| Formula | Symmetry | Case | Theory | Remark | Result |
|---|---|---|---|---|---|
| c-In2O3 | - | O-Mo pair (O(i)–Mo(In)), charge +1, C1 symmetry, local vibrational mode: the highest of 6, mainly a stretch of Mo-O | r²SCAN | its lab check passed, but had no case like this | ν_harm 838 cm-1; ω_harm (¹⁶O→¹⁸O at defect O) 812 cm-1; harmonic wavenumber after ¹⁶O → ¹⁸O isotope substitution at an O site 2.40 Å from the defect O atom 830 cm-1 |
| the aqueous equilibrium [WO3(OH)]⁻ + C6H5NO2 ⇌ [WO2(C6H4NO2)(OH)2]⁻ | - | ligand, in any protonation state: picolinate | PBE0-D3(BJ)/SMD//B3LYP-D4 with no outer waters | not checked against measurements, and ωB97M-V/SMD's mean absolute error on binding constants is 9.3 log units | log K_eq at 25 °C 2.9 |
| Ta(CH3O)4(HCHO) + NH3 abstraction channel of the gas-phase Ta(CH3O)5 + NH2 reaction | - | - | ωB97X-D3(BJ) | - | activation entropy ΔS‡ at 298 K and 1 bar for the doublet pathway from isolated reactants -165.6 J/(mol K); ΔZPVE from the separated reactants to the doublet TS 3.5 kJ mol⁻¹ |
| the gas-phase reaction IrCl3 + NH3 → IrCl2(NH2) + HCl | - | - | CCSD(T)//PBE0-D3(BJ) | not checked against measurements; the program warned about an electronic state | ΔrH(298 K) -20.3 kJ mol⁻¹ |
| HfSiO4 | I41/amd, no. 141 | Si-N pair (Si(Hf)–N(O)), charge 0, spin 1/2, about Cs symmetry, nucleus: Si with 3 O at 1.63 to 1.64 Å and 1 N at 1.78 Å, 1.78 Å from the atom with the most spin | HSE | - | ∫(ρ↑ − ρ↓) dV over the atom's Voronoi cell 0.013 electrons; local s-channel spin population (PAW-sphere projection) -0.004 electrons; site-projected net spin of p character (PAW sphere) -0.005 electrons; atomic d spin population ρ_d (PAW sphere) 0.008 electrons |
| clean Al(110) surface after addition of 8.9 Br/nm² | - | recoil ejection of AlBr2 from the surface, kick along the outward normal to the group AlBr2 as a whole, which has 2 Al-Br bonds to the surface and whose Al lies 1.16 Å below the highest atom, 0.90 nm² cell at 0 K, one trajectory after a recoil of 2.983 eV, the departing fragment being the kicked atoms with any ligands that hung on them, less any that have broken away | r2SCAN molecular dynamics | - | vertical rise of the escaping fragment at 31.23 fs 0.53 angstrom; vertical rise of the escaping fragment at 66.3 fs 1.00 angstrom; vertical rise of the escaping fragment at 128.63 fs 1.51 angstrom |
| unpassivated germanium (100) in the p(2×2) tilted-dimer structure | - | surface Ge atom (bonded to 3 Ge, and to C of the adsorbate; 0.4 Å below the adsorbate-free surface's top heavy atom) beside the adsorbed product of the step InMe3 → InMe2* + Me*, coverage 0.78 per nm² | PBEsol ΔSCF on r2SCAN+rVV10 geometries | its lab check passed, but had no case like this; a 3p hole stands in for the 3d one; the product may have lower forms | BE(Ge 3d5/2) relative to E_vac of the surface prior to adsorption (single-line experimental calibration) 33.87 eV; XPS chemical shift of Ge 3d5/2 from the substrate component 0.05 eV |
| product complex of the gas-phase ligand exchange MoH2Cp2 + TiCl4 → MoHCp2Cl + TiHCl3 | - | singlet | ωB97X-D3(BJ) | - | ΔS with respect to the free reactants at 298 K and 1 bar -168.8 J/(mol K); Mo–Ti distance for the extra bond between the two reactants 3.39 angstrom; Mayer bond order of the extra molybdenum–titanium bond connecting the two reactant fragments 0.19; H–Ti distance for the extra bond between the two reactants 2.22 angstrom; Mayer bond order of the extra hydrogen–titanium bond connecting the two reactant fragments 0.14; Hirshfeld charge of the first reactant fragment 0.48 e |
| bare (111)-oriented nickel surface | - | ordered monolayer of the alkyne C12H5F17 (R-C≡CH → RCC* + ½ H2, R = 1H,1H,2H,2H-perfluorodecyl) | r2SCAN+rVV10 on rev-vdW-DF2 geometries | not checked against measurements; a small difference, which magnifies errors | ΔE_rxn per additional molecule for a coverage change from 2.40 to 2.75 nm⁻² (exothermic if negative) -2.8 eV; ΔE_rxn per additional molecule for a coverage change from 2.75 to 3.21 nm⁻² (exothermic if negative) -4.2 eV |
| amorphous In-Ga-Zn oxide (In:Ga:Zn = 1:4:1) | - | Ga atom (bonded to 4 O at 1.82 to 1.97 Å), defect-free, quenched sample 6 | r2SCAN with semicore states | such values missed their lab check; a learned potential made the glass | ⁷¹Ga quadrupolar coupling constant C_Q 26.7 MHz |
| hydroxylated m-HfO2(001) (7.6 μ-OH per nm²) | - | band of the bend of OH bonded to two Hf (the 3rd highest in wavenumber of 3 such; 3 modes per cell) at the reacting site before the step O-H* + O-HfCl3* → (O)2HfCl2* + HCl (earlier: HfCl4 binds at O-H and loses Cl as HCl; one surface proton had also moved), 1.1 nm² cell | rev-vdW-DF2 | such values missed their lab check in r2SCAN+rVV10 | intensity-weighted band center in the harmonic approximation 737 cm-1 |
| interfacial Sb at coincident Mo(001)/TiN(001) | - | substituting on the most compressed Mo site, one solute atom per 0.79 nm², matched at 8:9 surface cells, rotated by 45°, TiN strained by -0.7% and -0.7% | r²SCAN | not checked against measurements; an idealized interface, with no sites tried inside the TiN | ΔE_seg (bulk Mo substitutional reference, negative = exothermic segregation) 0.26 eV |
| rhombohedral LaAlO3 | R-3c, no. 167 | Ag incorporated on the Al sublattice | r²SCAN | - | nearest-neighbour distance d_NN of Ag (neighbour: O), charge -1 2.09 angstrom; off-center displacement of Ag (charge state -1) 0.00 angstrom; nearest-neighbour distance d_NN of Ag (neighbour: O), charge -2 2.08 angstrom; off-center displacement of Ag (charge state -2) 0.46 angstrom |
| amorphous SiO2 between TiN(001) electrodes with 1.7 more O per nm² | - | N atom (bonded to 6 Ti at 2.02 to 2.15 Å; 3.0 Å from the defect's centre; 4.2 Å into the electrode from the electrode's other outer plane) at O on N's site (4.2 Å into the electrode from the electrode's outer plane) in a stack | PBEsol ΔSCF on r2SCAN geometries | atoms' shifts narrowly missed their lab check; one small model of the interface | N 1s XPS peak position in binding energy (E_F = 0, calibrated to one measured peak) 397.60 eV; N 1s core-level shift relative to the mean binding energy inside the defect-free electrode 0.16 eV; N 1s initial-state shift with respect to the average binding energy in the electrode interior of the defect-free stack 0.13 eV; final-state contribution to the N 1s core-level shift relative to the mean line inside the electrode without the defect 0.03 eV |
| N monomer on bare TaC(100) | - | - | r2SCAN+rVV10 | - | adatom–C bond length (shortest) at the most stable site 1.32 angstrom; perpendicular height over the clean surface's highest atom, in the most favorable site 1.18 angstrom; net Bader charge at the lowest-energy adsorption site -1.37 e; magnitude of the Hirshfeld atomic spin population N↑ − N↓ of the adatom at the minimum-energy site 0.00 μ_B |
| the reaction CH2C(CH2)NC* → CH2CCH2* + CN* on Ni-terminated δ-Ni2Si(100) (axes b < a < c) precovered with 7.6 Si per nm² | - | 1.05 nm² cell | harmonic transition-state theory on optB88-vdW//rev-vdW-DF2 | the same calculation in rev-vdW-DF2 missed its lab check on clean surfaces' barriers; the barrier may be too high, as the path starts above the reactants' lowest state | log10 of the forward rate coefficient in s⁻¹ at 200 °C 0.3; log10 of the forward rate coefficient in s⁻¹ at 300 °C 2.7; log10 of the forward rate coefficient in s⁻¹ at 400 °C 4.3; 300 °C reverse rate constant per site at unit coverages, log10(k/s⁻¹) 4.0 |
| (100) surface of silicon, initially bare with p(2×2) buckled dimers, after addition of 10.2 chlorine atoms per square nanometer | - | one impact of a neutral 5 eV H atom, incident along the normal, aimed at a point 0.1 Å from the highest Si atom, on a line that passes 1.85 Å from Cl 1.0 Å above the top and 0.10 Å from Si at the top, slab at 0 K, depths below the host's highest atom, negative above it | r2SCAN molecular dynamics | one trajectory, not a mean | kinetic energy of the projectile at t = 13.1 fs 3.97 eV; kinetic energy of the projectile at t = 15.3 fs 4.39 eV; kinetic energy of the projectile at t = 17.5 fs 4.50 eV |
| 4H-SiC | - | H-S pair (H(i)–S(C)), on the quasi-cubic site of C, net spin 0 μB at charge +3 and 1 μB at charge +2 | r²SCAN | a lower electronic state was found; it has rearranged away from the named sites; one charge is never the lowest (negative U); the pair isn't bound at some charges; from an extrapolated curve; such values missed their lab check | relaxation energy in charge state +2, from the equilibrium geometry of charge state +3 1.21 eV |
| antipolar o-HfO2 (Pbca) containing 3.12% Al and 3.12% Y on a cation basis plus compensating V_O on 1.56% of the O sublattice | - | stress-free, one quasi-random Hf30AlYO63 cell | r2SCAN+rVV10 | - | mean Bader charge on Al atoms 2.59 e; mean Bader charge on Hf atoms 2.73 e; mean Bader charge on Y atoms 2.25 e; mean Bader charge on O atoms -1.38 e |
| amorphous indium gallium zinc oxide with an atomic ratio of In:Ga:Zn = 4:1:1 | - | O atom (bonded to 2 In and 1 Zn; 2.66 Å from the defect) at an O vacancy (charge 0; the missing O was bonded to 4 In; nearest metals In at 1.8 Å, In at 2.1 Å, In at 2.2 Å, In at 2.8 Å and In at 3.5 Å) | LAK on r2SCAN geometries | such values missed their lab check; a learned potential made the glass; includes a lasting rearrangement of the glass | NQCC C_Q for ¹⁷O -2.55 MHz |
| Nb2N | P-31m, no. 162 | In diffusion by exchange with a vacancy, on Nb's site, paired with a vacancy of Nb | PBEsol on r2SCAN geometries | not checked against measurements | vacancy–solute binding energy, positive for attraction 0.36 eV |
| TiB2 | P6/mmm, no. 191 | Sc incorporated on the Ti sublattice | r²SCAN | - | partial charge on scandium from Bader analysis 1.52 e; magnetic moment on the Sc atom 0 μ_B; V_rel 3.7 Å³; shortest scandium-boron distance 2.40 angstrom; shortest scandium-titanium distance 3.03 angstrom |
| hydroxylated (1-102) surface of α-Al2O3 with OH coverages of 4.1 nm⁻² (terminal) and 4.1 nm⁻² (bridging) | - | surface Al atom (bonded to 5 O, and to Br of the adsorbate; 1.6 Å below the adsorbate-free surface's top heavy atom) beside reacted HBr (split into Br (on Al) and H (on O)), coverage 0.82 per nm² | HSE06 ΔSCF on r2SCAN+rVV10 geometries | its lab check passed, but had no case like this; other products may be lower | XPS chemical shift of Al 2p3/2 from the substrate component 0.38 eV |
| Bi on Ta's site in amorphous Ni50Ta50 | - | mean over sites | r²SCAN | this method missed its lab check; a learned potential made the glass; some hops end in hardly any well; only 2 sites gave a value; sites were chosen for an easy hop of the host's atom | ΔQ relative to Ta self-diffusion (ΔE_m − E_b, vacancy mechanism, E_b > 0 for attraction) -1.00 eV |